Calculated properties

In3Ga3N4As2 (P3m1); PET-MAD-S 1.6+D3(BJ) (machine-learned potential); heat of formation: -0.2 eV per atom